Computed values

## Si(111), with one H on each top Si atom, etch step (*Si)SiI3 + H(g) → *Si• + SiHI3(g) (H• breaking the last Si-Si back bond), 1.15 nm² cell
r²SCAN+rVV10 results
zero-point correction to the adsorption energy before reaction: 0.02 eV
zero-point correction to the reaction energy (from the separated reactants to the separated products): 0.20 eV